Calculated properties

MnFe2Ni (space group P-6m2), (11-20) surface, 6.1 Å film by DFT-PBEsol (remark: doubtful) → work function 4.29 eV
GeHfV (space group #129), (100) slab, 3.7 Å film by rev-vdW-DF2 → work function 4.07 eV